{"compound": "HZO", "space_group": "P-4m2", "system": "neutral native Zr interstitial (Zr_i), biaxial ε_∥ = -0.75% on (001), 24 atoms/cell", "method": "HSE06@PBE", "calculated widest band gap in the vicinity of the Fermi level [eV]": 2.949, "calculated energy gap between occupied and unoccupied states [eV]": 1.800}
{"compound": "Ta6SnPb intermetallic", "space_group": "Pm-3", "system": "neutral Ta on the Sn site (Ta_Sn), supercell of 32 atoms", "method": "DFT (PBEsol)", "average outward breathing displacement of the defect's nearest neighbours [Å]": -0.033, "maximum host-atom displacement Δr_max [Å]": 0.033}